Calculated properties

Crystal & Case & Theory & Remark & Result \\
\hline
amorphous SiO2 with 4.1 OH per 100 Å² of surface & aniline adsorbed, 1.45 nm² supercell & rev-vdW-DF2//r²SCAN+rVV10 & not checked against measurements; one patch of a glass that a learned potential made; the slab has a lower form & ΔE_ads for the molecularly adsorbed state (negative = stable) -1.03 eV \\
GaN(10-10) (clean surface) & etch step HCl(g) → Cl (on 1 Ga) + H (on 1 N) (HCl splitting its H-Cl bond, starting over Ga and N), 0.99 nm² surface cell & r²SCAN+rVV10 & - & highest occupied level of the slab relative to the vacuum level before reaction -5.88 eV; lowest unoccupied level of the slab relative to the vacuum level before reaction -3.96 eV; out-of-plane dipole change per cell with the reaction products still adsorbed (relative to the surface before reaction, positive outwards) -0.24 e Å \\
clean surface of amorphous HfO2 & etch step SF4(g) → 2 F (each on 1 Hf) + SF2 (on 1 O) (SF4 breaking its S-F bond), 1.19 nm² surface cell & RPBE//r²SCAN+rVV10 & not checked against measurements; one patch of a glass that a learned potential made & ΔE_rxn (separated reactants → product) -2.92 eV \\
clean Mo(110) & reaction MoO2Br2 → MoO2Br* + Br* at a full inhibitor layer of (dimethylamino)trimethylsilane (bound by SiMe3(NMe2) → SiC5H14N* + ½ H2; 2.0 per nm²), 10 Pa gas pressure, 1.54 nm² cell & transition-state theory on optB88-vdW//r²SCAN+rVV10 & not checked against measurements; its electronic state is in doubt; other bonds change too; the inhibitors move aside, over an unknown barrier; with estimated vibrations & Arrhenius parameter Ea for the rate constant from the adsorbed state at 400 °C 0.73 eV; base-10 logarithm of the unimolecular rate constant from the adsorbed state in s⁻¹ at 400 °C 7.7; log10 of the reverse rate constant in s⁻¹ at 400 °C 7.8; log10(r_fwd / s⁻¹) per site at 400 °C, reverse reaction neglected 4.1 \\